Task: estimate the DFT-PBE result for Co₈Si₂VGe (#6) (remark: doubtful: it includes the strain energy of another functional's geometry).
Answer: energy of mixing from Co4SiGe and Co4SiV in the Pmc21 structure -5.180 meV/atom